Computed values

transition-state theory on r2SCAN+rVV10 gives the reaction HfCp(NMe2)3 → C11H22HfN3* + H* (by C-H scission; HfCp(NMe2)3 = (cyclopentadienyl)tris(dimethylamido)hafnium) at a full inhibitor layer of N,N-dimethylaniline (bound by PhNMe2 → C8H10N* + ½ H2; 1.9 per nm²), less one molecule per cell, on bare Ru(0001) slab (1.57 nm² periodic slab, gas held at 10 Pa) (remark: not checked against measurements; with estimated vibrations) a log10 of the frequency factor for reaction of the adsorbed molecule in s⁻¹ at 250 °C of 8.4, a log10 of the first-order rate constant for reaction of the adsorbed species, in s⁻¹, at 250 °C of 10.5, a base-10 logarithm of the reverse rate coefficient in s⁻¹ at 250 °C of 5.1 and a log10 of the probability of reaction per gas-surface collision at 250 °C of 0.0.